Simulation summary

Compound; System; Theory; Remark; Activation barrier from the adsorbed reactant [eV]
the reaction Ru(PhEt)(chd)* → Ru(cyclo[CH2CHCHCHCHCH])(PhEt)* + H* on Ru(10-15); PhEt: ethylbenzene, chd: 1,3-cyclohexadiene; optB88-vdW//rev-vdW-DF2; "the same calculation in rev-vdW-DF2 missed its lab check; a bond is so stretched that an adsorbate may be little more than its pieces"; 0.32
conversion of NiO(Me-amd) adsorbed on Ni(111) into surface-bound Ni(Me-amd) and one oxygen adatom; Me-amd: N,N'-dimethylacetamidinate; RPBE//rev-vdW-DF2; -; 0.08